Formula & Case & Method & Remark & Result \\
\hline
In-Zn-O in the amorphous phase (In:Zn at. ratio 1:2) & In atom (bonded to 6 O; to 7 O without the defect; 2.45 Å from the defect) at interstitial H (charge +1; as a hydroxyl; nearest metals Zn at 2.3 Å, Zn at 2.4 Å, In at 2.5 Å, Zn at 2.5 Å and Zn at 2.6 Å) & r2SCAN & such values missed their lab check, which had only other elements; a learned potential made the glass & ¹¹⁵In NMR quadrupolar coupling parameter C_Q -141 MHz; EFG asymmetry parameter η 0.87 \\
amorphous InGaZnO$_{4}$ surface with 6.9 OH groups per nm² & band of the C-C stretch of CH3 bonded to C (mixed with the twist of SiH2 bonded to N and O; Si-N stretch of NH bonded to C and Si; the 3rd highest in wavenumber of 4 such; one mode per cell) at the reacting site before the step O-SiH2(NHtBu)* + H2O → O-SiH2(OH)* + tBuNH2 (earlier: SiH2(NHtBu)2 binds at O-H and loses NHtBu as tBuNH2), simulation cell of 1.2 nm² & r2SCAN+rVV10 & one small patch, and a learned potential made the glass & average length of the stretching bonds 1.531 Å; longitudinal interatomic force constant (Cartesian IFC) of the bond 16.5 eV/Å²; weight of the assigned motion in the band 23 % \\
zinc telluride (ZnTe) & Nb$_{\mathrm{Zn}}$ center, under the most favourable growth conditions for the dopant, Δμ_Nb = -0.22 eV and Δμ_Zn = -0.25 eV relative to the elemental phases & r2SCAN+rVV10 with HSE06 band edges & an unsure finite-size correction; not checked against measurements & E$_{form}$ at the VBM (q = +3) 1.38 eV \\
gallium(III) arsenide (GaAs) & Ta$_{\mathrm{Ga}}$ center, charge +1, spin 1/2, about D2d symmetry, nucleus: Ga with 4 As at 2.45 to 2.50 Å, 4.04 Å from the atom with the most spin, mean of 4 alike & HSE06 & - & integrated spin magnetization in the atom's Voronoi volume -0.001 electrons; integrated p spin density inside the atomic PAW sphere -0.002 electrons; d-projected spin magnetization within the atom's PAW sphere -0.001 electrons \\
amorphous Ga2O3 & Ga atom (bonded to 4 O at 1.82 to 1.89 Å) (the 2nd highest in coupling of 4 such), defect-free, quenched sample 8 & LAK on r2SCAN geometries & such values missed their lab check; a learned potential made the glass; the sign means little, as η is near 1 & ⁷¹Ga quadrupolar coupling constant C_Q 18.1 MHz \\
H/Ge(110) at a coverage of one H on every top-layer Ge atom & etch step (*Ge)(*GeH)2Ge• + CF4(g) → (*Ge)(*GeH)2GeF + CF3(g) (the dangling bond taking F from CF4), in-plane cell area of 1.36 nm² & r2SCAN+rVV10 & its k-points omit Γ, so the gap may be too wide & slab LUMO energy vs. vacuum after reaction, with any gas-phase product removed -3.05 eV \\
In-Zn-O in the amorphous phase (In:Zn at. ratio 1:3) & 54 Zn atoms, melt-quench model no. 5, without defects & r2SCAN with semicore states & such values missed their lab check; a learned potential made the glass & mean absolute ⁶⁷Zn quadrupolar coupling constant C_Q over all sites 21.3 MHz; average absolute nuclear quadrupole coupling constant (C_Q) of ⁶⁷Zn for the 49 sites with 4-fold oxygen coordination 22.1 MHz; average absolute nuclear quadrupole coupling constant (C_Q) of ⁶⁷Zn for the 4 sites with 5-fold oxygen coordination 14.2 MHz \\
oxidation of the Si–Si bond in the silicon cluster model SiF$_{3}$-SiH$_{2}$OH by HO$_{2}$⁻ in aqueous solution & multistep oxidation in 1 M etchant with 3 extra explicit solvent waters & LC-ωPBE-D3(BJ)/SMD//B3LYP-D4 & this method missed its lab check & Gibbs energy change ΔG for forming the prereaction complex from the separated reactants at 25 °C -18.9 kJ/mol; free energy of activation from the separated reactants to the first transition state at 25 °C (Si–O bond formation with 3 hydrogen transfers) -9.5 kJ/mol; G(adduct intermediate) − G(separated reactants) at 25 °C -55.8 kJ/mol; G$_{rel}$ of TS2 (Si–O formation, Si–Si and O–O scission, 3 × H transfer, 25 °C, zero at isolated reactants) -4.2 kJ/mol; ΔG of the product complex vs. separated reactants (25 °C) -637.7 kJ/mol \\
a bilayer of SnSSe (S-Sn-Se from the bottom) on SnSe2 in AbC AbC stacking & sites lettered from the bottom, anions in capitals, strained to a common lattice & optB86b-vdW & not checked against measurements & vacuum-aligned VBM (upper-side vacuum) -5.842 eV; CB edge position vs. top vacuum level -5.337 eV \\
clean β-Si$_{3}$N$_{4}$(0001) slab & I atom (bonded to Si, and to Si of the surface; one of 2 alike) of intact adsorbed SiH2I2, adsorbate coverage of 0.67 per nm² & PBEsol ΔSCF on r2SCAN+rVV10 geometries & not checked against measurements; the surface is metastable, as it has a lower form; at best metastable, as a reacted form is lower & I 3d5/2 XPS chemical shift referenced to the I atom bonded to Si in the free SiH$_{2}$I$_{2}$ molecule 0.30 eV \\
H out-diffusion at the Mo(111) surface & θ_H = 15.5 nm⁻² (8 atoms/cell), least-bound atom, IS: lowest minimum at depth 2.15–4.3 Å, FS: lowest subsurface minimum at depth ≤ 2.15 Å, rest of the adlayer still adsorbed & rev-vdW-DF2 & not checked against measurements; the saddle leads to a state with another adatom moved & overall energy barrier without zero-point correction 0.24 eV; barrier zero-point correction ΔZPE -0.05 eV; pre-exponential factor k$_{0}$ of the rate coefficient at 300 °C 1.1e+13 s⁻¹ \\
the third transition state in the aqueous cleavage of the Si-O bond of Si(OH)3-OSi(NH2)3 (a cluster model of silicon oxynitride) by water (helped by H3PO4) & 3 further explicit waters, etchant at 1 mol/L, associative path; at this point: Si-O breaks & B3LYP-D4/C-PCM & - & Si(central)–O(leaving) bond length 2.275 Å; magnitude of the imaginary frequency ν‡ 131 cm^-1 \\
hydroxylated m-HfO$_{2}$(-111) surface with terminal OH, bridging OH and H$_{2}$O coverages of 2.3, 2.3 and 2.3 nm⁻² & surface Hf atom (bonded to 6 O, and to F of the adsorbate; 1.9 Å below the adsorbate-free surface's top heavy atom; one of 2 alike) beside reacted NF3 (split into FNO (with O from the slab, with no bond to the surface) and 2 × F (on Hf)), adsorbate coverage of 0.76 per nm² & r2SCAN+rVV10 & other products may be lower & smallest bond length d(Hf–O) 2.00 Å; d$_{max}$(Hf–O) 2.36 Å; length of the Hf-F bond to the adsorbed species 1.98 Å \\
gas-phase dissociative ionization e⁻ + ScCp2H → ScCp2⁺ + H + 2 e⁻ & - & ωB97M-V//ωB97X-D3(BJ) & not checked against measurements & reaction threshold energy from thermochemistry at 0 K 8.05 eV \\
self-trapped holes (a peroxide at charge +2) in amorphous In-Ga oxide (In:Ga = 1:5) & on atoms no more than a few Å from an O site at the VB top that originally had Ga–O bonds of 1.85 and 1.90 Å and one In–O bond of 2.23 Å & DD-PBE0 & a learned potential made the glass; not checked against measurements, and a related check on crystals missed; a single hole may be bound too weakly; one site in one model & transition level ε(2+/1+) measured down from the CBM 2.46 eV; donor ionization energy (1+/0) 3.12 eV; transition level ε(2+/1+) measured from the VBM 1.99 eV; transition level ε(1+/0) measured from the VBM 1.33 eV \\
isolated Cu adatom on Co(0001) covered with 0.25 ML of C & - & RPBE & not checked against measurements; the added element's arrangement is assumed & hopping barrier along the easiest diffusion direction 0.464 eV \\
4H-silicon carbide & Ge$_{\mathrm{Si}}$-B$_{\mathrm{C}}$ associate, 4H polytype, charge +1, spin 1, on the hexagonal site of Si and the quasi-cubic site of C, about C1 symmetry, nucleus: Si with 3 C at 1.87 to 1.89 Å and 1 B at 1.99 Å, 1.99 Å from the atom with the most spin & r2SCAN on HSE06 geometries & the ground state is unsure; the isotropic part lacks core polarization & ²⁹Si a$_{iso}$ 2.53 MHz; ²⁹Si anisotropic hyperfine parameter b (with A∥ = a + 2b) -7.57 MHz \\
reaction HI* → H* + I* on Rh(111) precovered with 1.9 (Cp) per nm² & A = 1.57 nm² & optB88-vdW//rev-vdW-DF2 & the same calculation in rev-vdW-DF2 missed its lab check on clean surfaces' barriers; any barrier to entering the layer is left out; the saddle is mainly another motion than the bond's breaking & apparent activation barrier, referenced to the gas-phase reactant -0.60 eV \\
one Ga atom on substrate-free monolayer 1H-WSe$_{2}$ with an isolated O_Se point defect in the top Se sublayer & adsorption site on approach from below & r2SCAN+rVV10 & the spin state depends on the k-mesh & Hirshfeld-partitioned spin magnetization on Ga 0.01 μ_B; total magnetization 1 μ_B \\
intermediate of the gas-phase protolysis MoCp2Cl2 + N2H4 → Mo(NH2NH)Cp2Cl + HCl & singlet state, with the old H-N and the new Mo-N as its only reacting bonds & ωB97X-D3(BJ) & - & relative entropy at 298 K and 1 bar (vs. separated reactants) -183.5 J/(mol K); net charge of the first reactant fragment from Hirshfeld population analysis -0.14 e \\
amorphous Ga-Zn oxide (Ga:Zn = 2:1) & Ga atom (bonded to 4 O at 1.83 to 1.88 Å), defect-free, quenched sample 5 & r2SCAN with semicore states & such values missed their lab check; a learned potential made the glass & ⁷¹Ga quadrupolar coupling constant C_Q 10.9 MHz \\
Si diffusion along the Σ7(321)[-111] STGB in fcc Ir & - & RPBE & the same calculation in r2SCAN missed its lab check & E$_{a}$ along [-111], with any defect formation energy included 2.17 eV; E$_{a}$ along [1-45], with any defect formation energy included 2.30 eV; activation energy difference relative to bulk diffusion, along the easiest direction -0.81 eV; lowest grain-boundary diffusion activation energy relative to bulk, including the segregation energy -1.71 eV \\
bilayer of MoSiGeN4 (N-Si-N-Mo-N-Ge-N from the bottom) midway between AbBcBbA BaAcAaB and AbBcBbA CbBaBbC stacking & sites labeled bottom to top, uppercase for anions and lowercase for cations & rev-vdW-DF2 & not checked against measurements & energy above the AbBcBbA BaAcAaB stacking 32.84 meV per unit cell; interlayer separation measured between the facing planes of atoms 3.038 Å; electrostatic potential of the top vacuum region relative to the bottom one -1063.9 mV \\
zinc-blende boron nitride & Ta$_{\mathrm{B}}$ center, charge q = 0, 2S = 2 & r2SCAN + T-matrix & not checked against measurements; leaves out scattering by the defect's spin or reorientation & lowest resonant phonon-scattering frequency, sharp or broad, from the scattering phase shifts 2.9 THz \\